RPBE + Boltzmann transport predicts that hexagonal TaB2 (remark: the same calculation in r2SCAN missed its lab check) has an EMFP at 295 K, ∥ a (ρλ product / phonon-limited resistivity) of 5.02 nm, a c-axis electron mean free path at 295 K, ρλ/ρph of 4.88 nm, a current-weighted average electronic mean free path in the a direction at 295 K of 5.62 nm and a c-axis electron mean free path at 295 K (current-weighted average) of 5.53 nm.

r2SCAN + Boltzmann transport gives Mo in Im-3m an electron mean free path λ at 295 K, from the ρλ product and the phonon-limited resistivity of 11.8 nm and a λe (current-weighted, T = 295 K) of 13.5 nm.

r2SCAN + Boltzmann transport predicts that Nb2B3 in Cmcm (remark: this method missed its lab check) has an EMFP at 295 K, ∥ a (ρλ product / phonon-limited resistivity) of 9.14 nm, a phonon-limited electron mean free path at 295 K along the b axis, calculated as ρλ divided by the phonon-limited resistivity of 8.85 nm, a c-axis electron mean free path at 295 K, ρλ/ρph of 9.76 nm, a current-weighted average electronic mean free path in the a direction at 295 K of 10.1 nm, an electron mean free path along [010], weighted by contribution to the current, at 295 K of 9.65 nm and a c-axis electron mean free path at 295 K (current-weighted average) of 10.6 nm.

PBEsol + Boltzmann transport gives Al an electron mean free path λ at 295 K, from the ρλ product and the phonon-limited resistivity of 21.5 nm and a λe (current-weighted, T = 295 K) of 22.9 nm.

r2SCAN with spin–orbit coupling + Boltzmann transport predicts that NiAs-type NiBi (remark: the same calculation in r2SCAN missed its lab check) has an EMFP at 295 K, ∥ a (ρλ product / phonon-limited resistivity) of 7.50 nm, a c-axis electron mean free path at 295 K, ρλ/ρph of 7.04 nm, a current-weighted average electronic mean free path in the a direction at 295 K of 8.56 nm and a c-axis electron mean free path at 295 K (current-weighted average) of 8.65 nm.

PBEsol + Boltzmann transport predicts that Pd2In3 intermetallic in P-3m1 (remark: the same calculation in r2SCAN missed its lab check) has an EMFP at 295 K, ∥ a (ρλ product / phonon-limited resistivity) of 16.5 nm, a c-axis electron mean free path at 295 K, ρλ/ρph of 15.8 nm, a current-weighted average electronic mean free path in the a direction at 295 K of 17.3 nm and a c-axis electron mean free path at 295 K (current-weighted average) of 16.4 nm.

RPBE + Boltzmann transport predicts that FeB-type TiSi in Pnma (remark: the same calculation in r2SCAN missed its lab check) has an EMFP at 295 K, ∥ a (ρλ product / phonon-limited resistivity) of 14.1 nm, a phonon-limited electron mean free path at 295 K along the b axis, calculated as ρλ divided by the phonon-limited resistivity of 13.4 nm, a c-axis electron mean free path at 295 K, ρλ/ρph of 14.4 nm, a current-weighted average electronic mean free path in the a direction at 295 K of 15.0 nm, an electron mean free path along [010], weighted by contribution to the current, at 295 K of 14.2 nm and a c-axis electron mean free path at 295 K (current-weighted average) of 15.3 nm.

RPBE + Boltzmann transport gives B19 AuCd in Pmma (remark: the same calculation in r2SCAN missed its lab check) an EMFP at 295 K, ∥ a (ρλ product / phonon-limited resistivity) of 9.85 nm, a phonon-limited electron mean free path at 295 K along the b axis, calculated as ρλ divided by the phonon-limited resistivity of 8.85 nm, a c-axis electron mean free path at 295 K, ρλ/ρph of 8.94 nm, a current-weighted average electronic mean free path in the a direction at 295 K of 10.2 nm, an electron mean free path along [010], weighted by contribution to the current, at 295 K of 9.41 nm and a c-axis electron mean free path at 295 K (current-weighted average) of 9.28 nm.

r2SCAN + Boltzmann transport predicts that AuCu3-type YSn3 (remark: this method missed its lab check; the phonons aren't converged; the mean free path is too short for Boltzmann transport to be reliable) has an electron mean free path λ at 295 K, from the ρλ product and the phonon-limited resistivity of 3.24 nm and a λe (current-weighted, T = 295 K) of 3.54 nm.

PBEsol + Boltzmann transport gives Ta2AlC MAX phase (remark: the same calculation in r2SCAN missed its lab check) an EMFP at 295 K, ∥ a (ρλ product / phonon-limited resistivity) of 10.3 nm, a c-axis electron mean free path at 295 K, ρλ/ρph of 8.82 nm, a current-weighted average electronic mean free path in the a direction at 295 K of 11.4 nm and a c-axis electron mean free path at 295 K (current-weighted average) of 9.62 nm.

r2SCAN + Boltzmann transport gives NbRh3 in Pm-3m (remark: this method missed its lab check) an electron mean free path λ at 295 K, from the ρλ product and the phonon-limited resistivity of 11.2 nm and a λe (current-weighted, T = 295 K) of 13.3 nm.

r2SCAN + Boltzmann transport gives LiRhIn2 in Fm-3m (remark: this method missed its lab check) an electron mean free path λ at 295 K, from the ρλ product and the phonon-limited resistivity of 11.1 nm and a λe (current-weighted, T = 295 K) of 11.6 nm.

r2SCAN + Boltzmann transport gives the zirconium phosphide ZrP in Fm-3m (remark: this method missed its lab check; the mean free path is too short for Boltzmann transport to be reliable) an electron mean free path λ at 295 K, from the ρλ product and the phonon-limited resistivity of 3.43 nm and a λe (current-weighted, T = 295 K) of 3.67 nm.

RPBE + Boltzmann transport gives the lanthanum nickel silicide LaNi2Si in R-3m (remark: the same calculation in r2SCAN missed its lab check) an EMFP at 295 K, ∥ a (ρλ product / phonon-limited resistivity) of 6.46 nm, a c-axis electron mean free path at 295 K, ρλ/ρph of 4.88 nm, a current-weighted average electronic mean free path in the a direction at 295 K of 7.18 nm and a c-axis electron mean free path at 295 K (current-weighted average) of 5.60 nm.

r2SCAN + Boltzmann transport gives theta-TaN (remark: this method missed its lab check) an EMFP at 295 K, ∥ a (ρλ product / phonon-limited resistivity) of 73.5 nm, a c-axis electron mean free path at 295 K, ρλ/ρph of 86.2 nm, a current-weighted average electronic mean free path in the a direction at 295 K of 107 nm and a c-axis electron mean free path at 295 K (current-weighted average) of 121 nm.

PBEsol + Boltzmann transport gives LiC6 in P6/mmm (remark: the same calculation in r2SCAN missed its lab check) an EMFP at 295 K, ∥ a (ρλ product / phonon-limited resistivity) of 38.4 nm, a c-axis electron mean free path at 295 K, ρλ/ρph of 20.4 nm, a current-weighted average electronic mean free path in the a direction at 295 K of 41.3 nm and a c-axis electron mean free path at 295 K (current-weighted average) of 30.6 nm.

r2SCAN with spin–orbit coupling + Boltzmann transport gives the yttrium palladium silicide YPd2Si2 in I4/mmm (remark: the same calculation in r2SCAN missed its lab check) an EMFP at 295 K, ∥ a (ρλ product / phonon-limited resistivity) of 7.10 nm, a c-axis electron mean free path at 295 K, ρλ/ρph of 8.71 nm, a current-weighted average electronic mean free path in the a direction at 295 K of 8.18 nm and a c-axis electron mean free path at 295 K (current-weighted average) of 9.40 nm.

r2SCAN + Boltzmann transport gives Heusler Cu2HfAl in Fm-3m (remark: this method missed its lab check) an electron mean free path λ at 295 K, from the ρλ product and the phonon-limited resistivity of 9.17 nm and a λe (current-weighted, T = 295 K) of 9.31 nm.

r2SCAN with spin–orbit coupling + Boltzmann transport gives CuAuSn in I4/mmm (remark: the same calculation in r2SCAN missed its lab check) an EMFP at 295 K, ∥ a (ρλ product / phonon-limited resistivity) of 9.52 nm, a c-axis electron mean free path at 295 K, ρλ/ρph of 9.29 nm, a current-weighted average electronic mean free path in the a direction at 295 K of 10.3 nm and a c-axis electron mean free path at 295 K (current-weighted average) of 9.77 nm.

RPBE + Boltzmann transport predicts that Ru2Al3 intermetallic in I4/mmm (remark: the same calculation in r2SCAN missed its lab check) has an EMFP at 295 K, ∥ a (ρλ product / phonon-limited resistivity) of 19.6 nm, a c-axis electron mean free path at 295 K, ρλ/ρph of 12.9 nm, a current-weighted average electronic mean free path in the a direction at 295 K of 24.5 nm and a c-axis electron mean free path at 295 K (current-weighted average) of 13.2 nm.

r2SCAN with spin–orbit coupling + Boltzmann transport gives Au2InGa2 intermetallic in P63/mmc (remark: the same calculation in r2SCAN missed its lab check) an EMFP at 295 K, ∥ a (ρλ product / phonon-limited resistivity) of 10.3 nm, a c-axis electron mean free path at 295 K, ρλ/ρph of 8.63 nm, a current-weighted average electronic mean free path in the a direction at 295 K of 11.0 nm and a c-axis electron mean free path at 295 K (current-weighted average) of 9.87 nm.

r2SCAN + Boltzmann transport gives B2 RhAl in Pm-3m (remark: this method missed its lab check) an electron mean free path λ at 295 K, from the ρλ product and the phonon-limited resistivity of 42.3 nm and a λe (current-weighted, T = 295 K) of 60.8 nm.

r2SCAN with spin–orbit coupling + Boltzmann transport gives L12 MgAg3 (remark: the same calculation in r2SCAN missed its lab check) an electron mean free path λ at 295 K, from the ρλ product and the phonon-limited resistivity of 28.1 nm and a λe (current-weighted, T = 295 K) of 29.0 nm.

r2SCAN with spin–orbit coupling + Boltzmann transport gives YMgCu4 intermetallic in F-43m (remark: the same calculation in r2SCAN missed its lab check) an electron mean free path λ at 295 K, from the ρλ product and the phonon-limited resistivity of 9.89 nm and a λe (current-weighted, T = 295 K) of 10.7 nm.